Calculated properties

Q: What does DFT (PBE) give for a nanosheet of ordered W₀.₅Mo₀.₅O₃ (-0.8% biaxial strain in its plane)?
A: The calculated bandgap energy is 1.1 eV.

Q: What does rev-vdW-DF2 give for La4Se3S (space group Pm-3m) (remark: doubtful)?
A: The average DOS within approximately ±0.2 eV of the Fermi level is 0.511 states/eV per atom.

Q: What does DFT (r2SCAN) give for Heusler MnCo₂Sb (space group Fm3̄m, #225)?
A: The average v_F is 8.211 10⁵ m/s, the Hill-averaged shear modulus G_H is 88.39 GPa, the VRH Young's modulus is 228.0 GPa, the elastic stiffness constant C11 is 261.8 GPa, the elastic stiffness constant C12 is 140.3 GPa and the elastic stiffness constant C44 is 113.6 GPa.

Task: estimate the PET-OMat-S (machine-learned potential) result for ordered InP₀.₂₅As₀.₇₅ (space group R3m, #160) (+3% biaxial strain in the (0001) plane).
Answer: E_strained − E_unstrained 16.59 meV/atom and average of the two in-plane principal stresses (tension taken as positive) 2.929 GPa

Q: What does DFT (PBEsol) give for Nb₂ZrHf₂N₅ (space group R3m, #160)?
A: The E_form is -1.7 eV atom⁻¹.

Task: estimate the PET-MAD-S 1.6+D3(BJ) (machine-learned potential) result for YInN2 (space group P4/nmm) (-1.6% uniaxial strain along [110]).
Answer: cell volume per atom 13 A^3/atom

Task: estimate the HSE06@PBE result for ordered Al₀.₅Ga₀.₅N (space group Pmma, #51).
Answer: calculated bandgap energy 2.6 eV

Task: estimate the DFT (PBEsol) result for a nanosheet of palladium ditelluride.
Answer: electron affinity (EA) 3.9 eV